DFT results

## Sc2Mg3Ge (Pm), on the lattice of Sc2Pb3Ge
PBEsol results
remark: doubtful: it relaxed to a cell whose proportions differ from the given one's by over 8%
density of states within about 0.2 eV of the Fermi energy: 0.658 states/eV per atom